Simulation summary

When a single Ag adatom on Al(100) is calculated with transition-state theory on RPBE with r2SCAN+rVV10's prefactor (remark: the same calculation in r2SCAN+rVV10 missed its lab check on barriers; the prefactor is assumed, and may be tenfold off), the rate per path of exchange with a surface atom (25 °C) is 26000 s⁻¹, the rate per path of exchange with a surface atom (100 °C) is 1.1e+06 s⁻¹, the rate per path of exchange with a surface atom (250 °C) is 7.6e+07 s⁻¹ and the rate per path of exchange with a surface atom (400 °C) is 8.1e+08 s⁻¹.